Formula & Symmetry & Case & lab value & Functional & Remark & E_f [eV per atom] \\
\hline
Hf₃Zr₃C₂N₂ & R3̄, #148 & superlattice period 2 + 2 & - & DFT (PBEsol) & - & -1.2 \\
wurtzite AlAs & P6₃mc, #186 & - & AlAs (F-43m): formation enthalpy -29 kcal/mol & PBE+D3(BJ) & - & -0.4 \\
Al2Ga2SbAs3 & P3m1 & 2 + 2 superlattice & - & DFT (r2SCAN) & - & -0.4 \\
CoNiGeSi & Pmm2, #25 & - & - & SevenNet-0 (machine-learned potential) & - & -0.3 \\
K₂SnGeSb₂ & P3m1, #156 & superlattice period 2 + 2 & - & DFT (r2SCAN) & - & -0.4 \\
Pb₂SiGeC₄ & P3m1, #156 & superlattice period 1 + 1 & - & PBE+D3(BJ) & - & 1.0 \\
Al₂AsPS₄Se₄ & P4̄, #81 & superlattice period 2 + 2 & - & r2SCAN+D3(BJ) & doubtful: it includes the strain energy of another functional's geometry & -0.5 \\
HgZnSeS & R3m, #160 & superlattice period 2 + 2 & - & PBEsol+D3 & - & -0.4 \\
GaPO₄ & I4̄, #82 & - & GaPO4 (trigonal, P3121): formation enthalpy -1413 kJ/mol & DFT (PBEsol) & - & -2.2 \\
KLiTaNbO₆ & R3, #146 & superlattice period 2 + 2 & - & r2SCAN+D3(BJ)-ATM & - & -2.8 \\
RbLiS & P4/nmm, #129 & - & - & DFT (PBEsol) & - & -1.2 \\
In₂Ga₂P₂SbAs & Pmm2, #25 & superlattice period 1 + 1 & - & MACE-MPA-0 (machine-learned potential) & - & -0.2 \\
CsRbSnCl6 & R-3m & 2 + 2 superlattice & - & DFT-LDA & doubtful: it includes the strain energy of another functional's geometry & -1.7 \\
In₂PBr & Pmn2₁, #31 & - & - & revTPSS & doubtful: it includes the strain energy of another functional's geometry & -0.2 \\
Ta₂WCo & Fm3̄m, #225 & - & - & PET-OMat-S (machine-learned potential) & - & -0.1 \\
Hf₃ZrC₂N₂ & Pm, #6 & - & - & DFT (PBEsol) & - & -1.5 \\
Cd₂Sn₂SSe₂Te & Pmm2, #25 & superlattice period 4 + 4 & - & MACE-MPA-0 (machine-learned potential) & - & -0.4 \\
HfTiSe₂Te₂ & P3m1, #156 & - & - & PBE+D3(BJ) & - & -1.0 \\
TaNb3BiAsP2 & Pmm2 & 1 + 1 superlattice & - & rSCAN & doubtful: it includes the strain energy of another functional's geometry & -0.5 \\
NaBiTeSe & P3m1, #156 & superlattice period 1 + 1 & - & DFT (r2SCAN) & - & -0.5 \\
CuPt-ordered Ga2PAs & R3m & - & - & MACE-MPA-0 (machine-learned potential) & - & -0.4 \\
CoPt & P4/mmm, #123 & superlattice period 3 + 3 & - & PET-OMat-S (machine-learned potential) & - & 0.0 \\
WSe₂ & - & ultrathin sheet & - & DFT (r2SCAN) & doubtful: it includes the strain energy of another functional's geometry & -0.6 \\
CuNi₂Ge₂ & Pmma, #51 & - & - & DFT (PBE) & - & -0.2 \\
Ga₄PAsBiSb & Cm, #8 & superlattice period 1 + 1 & - & rSCAN & doubtful: it includes the strain energy of another functional's geometry & -0.2 \\
ZrTaMo & Cmme, #67 & superlattice period 2 + 2 & - & DFT (r2SCAN) & doubtful: it includes the strain energy of another functional's geometry & 0.1 \\
PdPtBiSn & P-6m2 & 2 + 2 superlattice & - & DFT (PBE) & - & -0.4 \\
KNaH₂O₂ & Pm, #6 & - & - & DFT (PBE) & - & -1.3 \\
NbMoS4 & Cm & - & - & r2SCAN+D3(BJ) & - & -1.2 \\
tetragonal WO₃ & P4/nmm, #129 & - & WO3 (monoclinic, P21/c): formation enthalpy -842.7 kJ/mol (298 K) & DFT (PBE) & - & -2.2 \\
PdNiSi₂ & Pmmn, #59 & - & - & DFT (PBEsol) & - & -0.5 \\
Cu₂MnIn & Fm3̄m, #225 & - & - & revPBE & doubtful: it includes the strain energy of another functional's geometry & 0.1 \\